HSE run on monoclinic HfO2 in P21/c, monoclinic, silver atom occupying a hafnium lattice site, net spin 0 μB at charge -1 and 1 μB at charge -2 (remark: such values missed their lab check) finished: emission width at 0 K (electron capture at charge -1) = 0.53 eV
r²SCAN run on β-Si3N4, platinum interstitial, net spin 1 μB at charge -1 and 0 μB at charge -2 (remark: one charge is never the lowest (negative U); such values missed their lab check) finished: emission width at 0 K (electron capture at charge -1) = 0.59 eV, emission width at 0 K (hole capture at charge -2) = 0.56 eV
HSE run on 4H-SiC, iridium atom occupying a silicon lattice site, on the hexagonal site of Si, net spin 1 μB at charge 0 and 2 μB at charge -1 (remark: such values missed their lab check) finished: emission width at 0 K (electron capture at charge 0) = 0.35 eV, emission width at 0 K (hole capture at charge -1) = 0.35 eV